| formula | symmetry | system | method | remark | result |
|---|---|---|---|---|---|
| AlLiTe2O8 | C2/m | - | MS-PBEl | - | electron effective mass 0.51 electron masses |
| Al2Co3Si | P4/mmm | - | DFT (PBEsol) | - | elastic constant C13 158.8 GPa; elastic constant C33 277.6 GPa; elastic constant C44 144.2 GPa; largest spin moment on one atom 0.490 μB; Poisson's ratio (Hill average) 0.278; longitudinal speed of sound in a polycrystal 7.278 km/s |
| Ni2ZnCa2 | Immm | on the lattice of Ca2MgNi2 | hybrid DFT (HSE06) | - | density of states within about 0.2 eV of the Fermi level 0.390 states/eV per atom |
| Ni3Nb | Fmmm | - | DFT (r2SCAN) | - | lattice constant a 5.099 Å; lattice constant b 5.101 Å; lattice constant c 7.415 Å; density 9.264 g/cm³; mean distance to the nearest neighbour 2.549 Å; mean distance from Ni to its 12 nearest neighbours 2.574 Å |
| Ag2SrSiTe4 | I222 | - | PET-OMat-S (machine-learned potential) | - | volume 31.6 Å³ per atom |
| LaMnCoGe2 | I-4m2 | - | HSEsol | doubtful | volume 18.6 Å³ per atom |
| Ga4NP2Sb | Pmm2 | - | DFT (r2SCAN) | - | lowest optical phonon at the zone centre (negative if imaginary) 56.47 cm⁻¹ |
| AlB3P4 | Cm | - | DFT (PBEsol) | - | longitudinal speed of sound in a polycrystal 9.787 km/s; transverse speed of sound in a polycrystal 6.006 km/s; elastic Debye temperature 826.2 K |